{"compound": "LaLuO₃", "space_group": "P3m1", "system": "-0.8% (0001) biaxial strain", "method": "GGA-PBE", "calculated bandgap [eV]": 4.19, "observed": "unstrained LaLuO3 (perovskite, Pnma): optical gap = 5.6 eV"}
{"compound": "Y₃Pd₄FeSn₅", "space_group": "C2/m", "method": "GGA-PBE", "lattice parameter a [Å]": 17.59, "length of lattice vector b [Å]": 4.457, "length of lattice vector c [Å]": 14.26, "β (conventional cell) [°]": 100.6}
{"compound": "FePtNi2", "space_group": "R-3m", "method": "GGA-PBEsol", "lattice parameter a [Å]": 2.607, "length of lattice vector c [Å]": 24.64, "D_calc [g/cm3]": 12.65, "average nearest-neighbor distance ⟨dNN⟩ [Å]": 2.484}
{"compound": "Cr3FeSi4", "space_group": "R3", "method": "MACE-MPA-0 (machine-learned potential)", "formation enthalpy [eV atom⁻¹]": -0.35}